Computed values

trigonal K₃Cu₂MnCl₉ in P-3m1
functional: r2SCAN+U
NN Cu–Cl separation: 2.40 Å
NN Mn–Cl separation: 2.45 Å
NN K–Cl separation: 3.39 Å

monoclinic Ac₂ZnPtO₆ in P2₁/c
functional: r2SCAN meta-GGA
NN Pt–O separation: 2.03 Å
NN Zn–O separation: 2.07 Å
NN Ac–O separation: 2.52 Å

cubic Sr₈Ni in Fm-3m
functional: r2SCAN meta-GGA
NN Sr–Ni separation: 2.96 Å
minimum Sr–Sr interatomic distance: 4.18 Å

Ca2Ga3Ge in Cm
functional: r2SCAN meta-GGA
minimum Ga–Ga interatomic distance: 2.59 Å
NN Ga–Ge separation: 2.66 Å
NN Ca–Ga separation: 3.08 Å
NN Ca–Ge separation: 3.10 Å